Computed values

formula & symmetry & case & method & remark & density of states within about 0.4 eV of the Fermi level [states/eV per atom] \\
\hline
trigonal TiTaSi & #157 & Ge on the Si site (GeSi) (6-fold site), 1 in every 9 substituted & optB86b-vdW & doubtful: the average over energy may be far from the value at the Fermi level itself, and can even change the other way & 0.793 \\